* Ga5 In3 Se8, nanosheet: r²SCAN+D4 (remark: doubtful) CBM depth below vacuum 3.94 eV
* InBr3 (C2/m), sheet, 2 layers: DFT-LDA CBM depth below vacuum 4.54 eV
* Si1 Sn1(0 1 0) surface (Cm), 8.4 Å film, hydrogen-capped: AM05 CBM depth below vacuum 3.37 eV
* tetragonal tungstic oxide(1 0 0) surface (P4/ncc), 5.3 Å film: r²SCAN CBM depth below vacuum 5.88 eV [expt.: WO3 (P21/c): electron affinity 6.4 eV]
* LaCoSi (P4/nmm), (100) surface, 4.0 Å film: GGA-PBEsol CBM depth below vacuum 2.98 eV
* orthorhombic barium fluoride(0 0 1) surface (Pnma), 16.0 Å film: HSE03 CBM depth below vacuum 0.76 eV
* Ga3 In1 P4(11-20) surface (P3m1), 5.9 Å film: HSE06@PBE CBM depth below vacuum 4.23 eV
* LiSbSe2, sheet: GGA-PBEsol CBM depth below vacuum 4.44 eV